Simulation summary

Task: estimate the GGA-PBE result for In3Al2BN6 in P31m (+0.5% uniaxial strain along [0001]).
Answer: elastic strain energy 0.283 meV/atom and σ_uniaxial (tensile > 0) 1.593 GPa

Task: estimate the GGA-PBE result for YMn4As12 in Im-3.
Answer: V/N 17.9 A^3/atom

Task: estimate the LDA result for SrAgAs in P6_3/mmc (-2.4% [1-100] uniaxial strain) (remark: without LO-TO splitting).
Answer: maximum zone-center phonon frequency (no LO-TO splitting) 204 1/cm

Task: estimate the HSEsol result for Ca3AsBi in Pm-3m.
Answer: calculated direct gap E_g,dir 0.356 eV